DFT results

## gas-phase negative ion formation via e⁻ + NbH4 → NbH3⁻ + H
ωB97M-V//ωB97X-D3(BJ) results
remark: not checked against measurements
thermochemical onset at 0 K: 1.41 eV

## rupture of the Ge–H bond of the Ge model cluster GeH(GeH3)2–H by HF(aq), 1 further explicit water, etchant at 1 mol/L, direct path with no adduct
ωB97M-V/C-PCM//B3LYP-D4 results
remark: this method missed its lab check; the change with temperature is unreliable; ωB97M-V's barriers for Ge and SiGe are far above those from measured etch rates
log10 of the pseudo-first-order Eyring rate constant per bond in s⁻¹ at 80 °C and 1 mol/L etchant: -14.4

## MgAl2O4 spinel (Fd-3m), Cr on Mg's site
r²SCAN results
Cr local moment for q = +3 (PAW sphere): 0.97 μB
Cr local moment for q = +2 (PAW sphere): 1.80 μB
Cr local moment for q = +1 (PAW sphere): 2.58 μB
Cr local moment for q = 0 (PAW sphere): 3.30 μB
Cr local moment for q = -1 (PAW sphere): 3.75 μB

## t-ZrO2:Sr (P42/nmc) with 3.12% Sr on the cation sublattice and 1.56% charge-compensating V_O on the O sublattice, no applied stress, one SQS realization with cell contents Zr31SrO63
r2SCAN+rVV10 results
average Born effective charge of Sr: 2.63 e
average Born effective charge of Zr: 5.42 e
average Born effective charge of O: -2.71 e